Calculated properties

compound	symmetry	theory	result
CaUSbO2	I4mm	r2SCAN	density of states at the Fermi energy including spin-orbit interaction 0.37 per eV per atom
PtAuSn6	C2/m	r2SCAN	average QTAIM atomic volume of Pt 26.0 Å³; average QTAIM atomic volume of Au 26.9 Å³; average QTAIM atomic volume of Sn 27.0 Å³
intermetallic TaNbMoFe	F-43m	r2SCAN	plasma frequency ωp 4.15 eV; √⟨v_F²⟩ 4.76 ×10⁵ m/s; figure of merit ρ0λ 15.1 ×10⁻¹⁶ Ω m²
Zn2Te3O8	C2/c	r2SCAN with spin–orbit coupling	valence-band spin splitting 0.00 meV; coefficient α of the SOC-induced valence-band spin splitting 0.00 eV Å; spin splitting of the conduction band 0.00 meV; conduction-band spin-splitting constant α 0.00 eV Å
BiGaO3 (bismuth gallium oxide)	Pnma	HSE06	computed band gap 4.00 eV
Pr5Co19B6 (praseodymium cobalt boride)	P6/mmm	r2SCAN	average partial charge on praseodymium by Bader partitioning 1.42 e; average partial charge on cobalt by Bader partitioning -0.21 e; average partial charge on boron by Bader partitioning -0.53 e
intermetallic La2Ir2Al	C2/c	r2SCAN	5d-projected local density of states at the Fermi level per eV per lanthanum atom 0.43; 4f-projected local density of states at the Fermi level per eV per lanthanum atom 0.057; 5d-projected local density of states at the Fermi level per eV per iridium atom 0.25; 3p-projected local density of states at the Fermi level per eV per aluminum atom 0.37
BaCoTeO6	C2	HSE06	computed smallest direct band-gap energy Eg,dir 3.14 eV; computed band gap with SOC 3.13 eV